{"compound": "GaN", "system": "Mo_{i} defect, charge +3, spin 3/2, about Cs symmetry, nucleus: Ga with 4 N at 1.81 to 2.07 Å and 1 Mo at 2.44 Å, 2.44 Å from the atom with the most spin, mean of 2 alike", "method": "HSE06", "e²qQ/h for ⁶⁹Ga [MHz]": -65.0, "ηQ": 0.19, "site spin magnetisation (Voronoi-cell integration) [electrons]": 0.028, "PAW-sphere s spin population of the atom [electrons]": -0.005, "d-orbital spin population in the atom's PAW sphere [electrons]": 0.018}